DFT results

| Formula | Space group | System | Theory | Remark | Result |
|---|---|---|---|---|---|
| Pd | Fm-3m | point defect Brᵢ, 1 bar Br₂ atmosphere, in the absence of compound formation | RPBE on rescaled r2SCAN geometries | not checked against measurements; run without spin, though r2SCAN would give the crystal moments; the small cell strains the interstitial, raising its energy | common logarithm of the equilibrium Br-to-host atom ratio in solid solution at 100 °C -59.9; common logarithm of the equilibrium Br-to-host atom ratio in solid solution at 400 °C -35.5; common logarithm of the equilibrium Br-to-host atom ratio in solid solution at 800 °C -24.1 |
| Ta | Im-3m | Br–vacancy complex, vacancies in thermal equilibrium, Br₂ partial pressure of 1 bar, neglecting compound formation | PBEsol on rescaled r2SCAN geometries | not checked against measurements | common logarithm of the equilibrium Br-to-host atom ratio in solid solution at 100 °C -28.4; common logarithm of the equilibrium Br-to-host atom ratio in solid solution at 400 °C -17.0; common logarithm of the equilibrium Br-to-host atom ratio in solid solution at 800 °C -11.7 |
| Ti₅Si₃ (titanium silicide) | P6₃/mcm | point defect Brᵢ, 1 bar Br₂ atmosphere, in the absence of compound formation | r2SCAN+rVV10 on rescaled r2SCAN geometries | not checked against measurements | common logarithm of the equilibrium Br-to-host atom ratio in solid solution at 400 °C -2.7; common logarithm of the equilibrium Br-to-host atom ratio in solid solution at 800 °C -3.8 |
| OsAl intermetallic | Pm-3m | point defect Brᵢ, p(HBr) = p(H₂) = 1 bar, assuming no compound formation | r2SCAN+rVV10 on rescaled r2SCAN geometries | not checked against measurements; the small cell strains the interstitial, raising its energy | common logarithm of the equilibrium Br-to-host atom ratio in solid solution at 100 °C -123.3; common logarithm of the equilibrium Br-to-host atom ratio in solid solution at 400 °C -70.8; common logarithm of the equilibrium Br-to-host atom ratio in solid solution at 800 °C -46.4 |
| RhAl intermetallic | Pm-3m | point defect Brᵢ, 1 bar Br₂ atmosphere, in the absence of compound formation | RPBE on rescaled r2SCAN geometries | not checked against measurements; the small cell strains the interstitial, raising its energy | common logarithm of the equilibrium Br-to-host atom ratio in solid solution at 100 °C -123.9; common logarithm of the equilibrium Br-to-host atom ratio in solid solution at 400 °C -70.6; common logarithm of the equilibrium Br-to-host atom ratio in solid solution at 800 °C -45.8 |
| Cu | Fm-3m | Br–vacancy complex, vacancies in thermal equilibrium, Br₂ partial pressure of 1 bar, neglecting compound formation | r²SCAN | not checked against measurements | common logarithm of the equilibrium Br-to-host atom ratio in solid solution at 100 °C -34.2; common logarithm of the equilibrium Br-to-host atom ratio in solid solution at 400 °C -20.7; common logarithm of the equilibrium Br-to-host atom ratio in solid solution at 800 °C -14.5 |
| TiAl | P4/mmm | interstitial Br, under 1 bar of Br2, if no compound forms | r²SCAN | not checked against measurements; run without spin, though r2SCAN would give the crystal moments | common logarithm of the equilibrium Br-to-host atom ratio in solid solution at 100 °C -58.7; common logarithm of the equilibrium Br-to-host atom ratio in solid solution at 400 °C -34.8; common logarithm of the equilibrium Br-to-host atom ratio in solid solution at 800 °C -23.7 |